Computed values

Compound, Space group, Method, V/N [Å³ per atom]
Mg3ZnO4, P-6m2, r2SCAN meta-GGA, 11.1
Zr3Co2Ni2Sn3, I-4m2, DFT (PBEsol), 17.2